Computed values

Cu10AlIn [P-62m, hexagonal], -1% biaxial strain in the (0001) plane; DFT-r2SCAN; strain normal to the (0001) plane: 0.654 %
Cs2NaMnH6 [P-3m1, trigonal], +1.5% biaxial strain in the (0001) plane; DFT-PBEsol; strain normal to the (0001) plane: 0.124 %
SnGeSSe3 [P3m1, trigonal], +2.4% biaxial strain in the (0001) plane; HSE06+D3; strain normal to the (0001) plane: -1.792 %
FeCo4Ga3 [R-3m, rhombohedral], -2% biaxial strain in the (0001) plane; DFT-PBEsol; strain normal to the (0001) plane: 1.555 %
W2Mo2SSe7 [P3m1, trigonal], +0.5% biaxial strain in the (0001) plane; r2SCAN+rVV10; strain normal to the (0001) plane: -0.229 %
MgHg5S2Te4 [P3m1, trigonal], +2.4% biaxial strain in the (0001) plane; DFT-r2SCAN; strain normal to the (0001) plane: -1.891 %
Sr2PtCu [P63/mmc, hexagonal], +1.5% biaxial strain in the (0001) plane; DFT-r2SCAN; strain normal to the (0001) plane: -0.584 %
VMn3Se6 [R-3, rhombohedral], -1.6% biaxial strain in the (0001) plane; DFT-r2SCAN; strain normal to the (0001) plane: 1.525 %
LaHgSbS [R-3m, rhombohedral], -2.4% biaxial strain in the (0001) plane; DFT-r2SCAN; strain normal to the (0001) plane: 1.681 %
FeCo4Ni2 [R3m, rhombohedral], -1.5% biaxial strain in the (0001) plane; DFT-PBEsol; strain normal to the (0001) plane: 0.861 %
ZnInAsSe [R3m, rhombohedral], +4.5% biaxial strain in the (0001) plane; DFT-HSE06; strain normal to the (0001) plane: -2.424 %
TiTaNbMo6 [P312, trigonal], +1.5% biaxial strain in the (0001) plane; DFT-r2SCAN; strain normal to the (0001) plane: -1.899 %
GeSbTe3 [R3m, rhombohedral], +3% biaxial strain in the (0001) plane; r2SCAN+rVV10; strain normal to the (0001) plane: -3.617 %
InScZnO4 [R3m, rhombohedral], -2% biaxial strain in the (0001) plane; DFT-r2SCAN; strain normal to the (0001) plane: 1.610 %
Sc2Al3BN6 [R3, rhombohedral], +2% biaxial strain in the (0001) plane; DFT-PBEsol; strain normal to the (0001) plane: -2.301 %
MgCd3SeTe3 [P3m1, trigonal], -3.6% biaxial strain in the (0001) plane; DFT-HSE06; strain normal to the (0001) plane: 2.924 %
La2PtAs2 [P63/mmc], +3% biaxial strain in the (0001) plane; DFT-r2SCAN; strain normal to the (0001) plane: -2.399 %
Zr3PtS6Se2 [P3m1, trigonal], -3% biaxial strain in the (0001) plane; HSE06+D3; strain normal to the (0001) plane: 1.771 %
MnTeS2 [R-3m, rhombohedral], +2% biaxial strain in the (0001) plane; DFT-PBEsol; strain normal to the (0001) plane: -1.034 %
La12PdAuIn4 [P-62m], -2.25% biaxial strain in the (0001) plane; DFT-r2SCAN; strain normal to the (0001) plane: 3.678 %
Mg2MoInO6 [R3, rhombohedral], +2% biaxial strain in the (0001) plane; DFT-r2SCAN; strain normal to the (0001) plane: -1.605 %
W3Se2Te4 [P-6m2, hexagonal], +2% biaxial strain in the (0001) plane; r2SCAN+rVV10; strain normal to the (0001) plane: -0.810 %
GeSb4S7 [P-3m1, trigonal], +1.5% biaxial strain in the (0001) plane; r2SCAN+rVV10; strain normal to the (0001) plane: -1.388 %
Mg4RhPd2Ag [R-3m], +1% biaxial strain in the (0001) plane; DFT-r2SCAN; strain normal to the (0001) plane: -0.581 %
Ta2VWN4 [P3m1], -1.2% biaxial strain in the (0001) plane; DFT-r2SCAN; strain normal to the (0001) plane: 0.536 %
Sn6Ge5Si5 [P3m1, trigonal], -1% biaxial strain in the (0001) plane; DFT-r2SCAN; strain normal to the (0001) plane: 0.367 %
CaAt2 [P-3m1, trigonal], +1% biaxial strain in the (0001) plane; HSE06+D3; strain normal to the (0001) plane: -0.829 %
Ga2AlBP3Sb [P3m1, trigonal], -0.75% biaxial strain in the (0001) plane; DFT-r2SCAN; strain normal to the (0001) plane: 0.318 %
ScHf2Fe9 [R-3m, rhombohedral], +1.5% biaxial strain in the (0001) plane; DFT-PBEsol; strain normal to the (0001) plane: -1.102 %
TiMnO3 [R3c, rhombohedral], -0.8% biaxial strain in the (0001) plane; DFT-r2SCAN; strain normal to the (0001) plane: 0.771 %
YPdGa [P-62m], -1.6% biaxial strain in the (0001) plane; DFT-r2SCAN; strain normal to the (0001) plane: 1.840 %
Sc3O [P6322, hexagonal], +1% biaxial strain in the (0001) plane; DFT-r2SCAN; strain normal to the (0001) plane: -0.508 %